First-principles data

compound	space group	theory	computed band-gap energy [eV]	experimental value
AlN	Fm-3m	HSE12	6.54	AlN (P63mc): band gap 6.0 eV (direct)
Y3AsSe2	C2/m	HSE12s	0.00	-